DFT results

At the HSE06 level, the (010) BaMg5Ga2 surface (Immm) (12.2 Å thick film) shows a work function of 3.23 eV.
Experiment gives bulk ZnSe (cubic, F-43m) a band gap of 2.67 eV (300 K). At the HSE06 level, the (11-20) surface of ZnSe (R3m) (4.0 Å film) shows a calculated smallest direct gap of 3.569 eV.
According to LDA, Mg2CdZnO4 (I-42m) has a hole mass (harmonic mean over directions) of 0.634 m_e.
At the r2SCAN level, the (110) Y4RuNi3 surface (P4/mmm) (4.7 Å thick film) shows a work function of 3.03 eV.
According to PBEsol, Zn2GaPN4 (I-4) has a lattice constant a of 4.458 Å, a lattice constant c of 8.495 Å, a density of 5.654 g/cm³, a mean distance to the nearest neighbour of 1.787 Å and a shortest distance between two atoms of 1.663 Å.
According to HSE06+D3, a 2D form of InGa3Se3S (Pm) (1-layer slab) (remark: doubtful) has an electron affinity of 3.74 eV.
According to EAM (force field), PdAu8 (I4/mmm) has a lowest optical phonon at the zone centre (negative if imaginary) of 65.71 cm⁻¹.
According to HSE12, LiCN (Pnma) has a calculated band gap of 7.99 eV.
According to PET-OMAD-S (machine-learned potential), In on the Pt site in Pt2CuAl (P4/mmm) (site fraction 1/16) has a substitution energy of 1.57 eV.
According to r2SCAN, Y3PbGeSi2 (P-1) has a density of 6.207 g/cm³, a mean distance to the nearest neighbour of 2.680 Å, a lattice constant a of 5.884 Å, a lattice constant b of 7.557 Å, a lattice constant c of 8.388 Å and a mean distance from Ge to its 9 nearest neighbours of 3.058 Å.
According to MACE-MPA-0 (machine-learned potential), Ni on the Mn site in TiMo2Mn (F-43m) (site fraction 1/8) has a substitution energy of 0.28 eV.
At the HSE06 level, a (100) film of Mg4Pt2Ga3 (about 14 Å thick (on the ordered crystal's own axes), with Al for the outermost Mg) shows a work function of 4.13 eV.
At the r2SCAN level, Na on the Si site in γ-Ni2SiO4 (site fraction 1/8) shows a lattice constant a of 8.092 Å, a mean distance from the doped site to its 4 nearest neighbours of 2.126 Å and a change in volume per atom of 1.892 %.
At the PBEsol+D3(BJ) level, the (11-20) In2PAs surface (P-6m2) (5.8 Å thick film) (remark: doubtful: it includes the strain energy of another functional's geometry) shows a surface energy of 0.97 J/m².
According to PET-OMat-S (machine-learned potential), a neutral As-site vacancy (site 1 of 5) in Ga6As5Sb (P3m1) (36-atom supercell, referenced to the pure elements) has a formation energy of 2.31 eV.
According to HSE06, a neutral interstitial C atom in YMnCrSi2 (I-4m2) (supercell size: 25 atoms) has a density of states within about 0.4 eV of the Fermi level of 0.276 states/eV per atom, a spin polarisation near the Fermi level of 11.01 %, a net spin moment of the cell of 3.119 μB and a largest spin moment on one atom of 3.897 μB.
According to PBEsol, InGaAs2 (Cmmm) has a formation energy of -0.17 eV per atom.
At the LDA level, the (100) Cs2NiH4 surface (I4/mmm) (12.2 Å thick film) shows a surface energy of 0.27 J/m².
According to r2SCAN, the (11-20) BaVF6 surface (R-3) (7.4 Å thick film) has a surface energy of 0.23 J/m².
According to PBEsol, a (10-10) film of Mn3Cu4Ge2 (about 12 Å thick (on the ordered crystal's own axes), with Au for the outermost Cu) has a density of states within about 0.2 eV of the Fermi level of 0.498 states/eV per atom, a spin polarisation near the Fermi level of -14.76 % and a largest spin moment on one atom of 3.288 μB.
At the PET-MAD-S 1.6 (machine-learned potential) level, the (11-20) NaBeP surface (P63/mmc) (9.2 Å thick film) shows a surface energy of 1.05 J/m².
At the r2SCAN+SOC level, a neutral Ti-site vacancy (site 1 of 4) in Ti5Mo3C2N2 (C2) (36-atom supercell, referenced to the pure elements) (remark: doubtful: it includes the strain energy of another functional's geometry) shows a formation energy of 3.17 eV.
At the r2SCAN level, a 2D form of Hf2S3Te (C2/m) (N = 2 layers) shows an ionization potential of 5.16 eV.
At the HSE06 level, a neutral Mg-site vacancy (5-fold site) in CaMg4Rh (Pmma) (24-atom supercell, referenced to the pure elements) (remark: doubtful: it includes the strain energy of another functional's geometry) shows a formation energy of 1.42 eV.